We ran r2SCAN+rVV10 on MgZnTe3 (Pnma) and found that its incompressibility is 42 GPa. When Mg5Re2H12 (R-3m) is calculated with r²SCAN, the net spin moment is 0.00 μB per atom. When SrLu2NiO5 (Pnma) is calculated with r²SCAN, the heat of formation is -3.05 eV per atom. We ran r2SCAN+U on SmBiV2W2O12 (P2_1) and found that its shear modulus G is 85 GPa and its tensile modulus is 217 GPa. We ran G0W0@r2SCAN (with r2SCAN's spin-orbit coupling added) on BaGe2Te5 (P1) and found that its calculated Eg^dir (G0W0+SOC) is 1.33 eV and its smallest vertical gap minus band gap by single-shot GW including spin-orbit effects is 0.39 eV. When Y2Ti2O5S2 (I4/mmm) is calculated with r2SCAN+rVV10, the V/N is 14.7 A^3/atom. When Na2CaTa2Nb2O8 (Amm2) is calculated with HSE06, the calculated smallest direct band-gap energy Eg,dir is 2.44 eV, the crystallographic density Dx is 7.28 g/cm^3 and the ΔE vs. competing phases is 50 meV/atom. When TiO2 (Pbcn) is calculated with HSE06, of the electrons alone, at long wavelengths, the n is 2.445 and the refractive index anisotropy (Δn) is 0.114. In experiments on TiO2 (phase not stated), the refractive index is 2.7. In experiments on TiO2 (rutile, P42/mnm), the size of the birefringence is 0.28 (single crystal, synthetic).